First-principles data

## monoclinic ZrO2 (P21/c), Sr on Zr's site, charge -1, spin 1/2, about C1 symmetry, nucleus: Zr with 7 O at 2.03 to 2.32 Å, 3.92 Å from the atom with the most spin
PBEsol on HSE06 geometries results
remark: this charge is never the stable one
net unpaired spin inside the atomic Voronoi polyhedron: 0.008 electrons

## 4H-SiC, Be–Be defect pair (BeSi–BeSi), 4H polytype, charge -1, spin 1/2, on the hexagonal site of Si and the hexagonal site of Si, about C1 symmetry, nucleus: Si with 4 C at 1.86 to 1.90 Å, 1.86 Å from the atom with the most spin
r2SCAN on HSE06 geometries results
net unpaired spin inside the atomic Voronoi polyhedron: 0.003 electrons